Computed values

## Ba2Ag3Se2S2 [I4/mmm]
HSE06 hybrid DFT results
density of electronic states g(E) within roughly 0.2 eV on either side of the Fermi level: 0.127 states/eV per atom

## Ag2AlAsS4 [P1]
HSE06 hybrid DFT results
calculated largest energy gap near the Fermi level: 2.209 eV
calculated highest occupied to lowest unoccupied eigenvalue gap: 2.209 eV